DFT results

rev-vdW-DF2 predicts that NiN* on Al-terminated Ni2Al3(10-11) has a net QTAIM charge on the adsorbate of -2.51 e, an adsorption-induced work function shift Δφ for a surface area of 1.21 nm² per adsorbate of 0.06 eV and a highest harmonic vibrational frequency of the adsorbate of 692 cm^-1.
DD-r²SCAN predicts that Mn_Mg in rock-salt magnesia (overall spin moment 3 μB when the defect charge is +2, 4 μB when it is +1) has a ΔQ in the one-dimensional configuration coordinate diagram (+2/+1) of 1.68 amu^½ Å and a ΔR_max between charge states +2 and +1 of 0.24 Å.